Computed values

PBE+D3(BJ) gives a two-dimensional (2D) nanosheet of MoSeTe (P63mc, No. 186) (3 layers) a computed smallest valence-to-conduction band gap at the same k-point of 0.306 eV. HSE03 predicts that Bi3SbTe6 (Cm, No. 8) has a computed smallest valence-to-conduction band gap at the same k-point of 0.347 eV.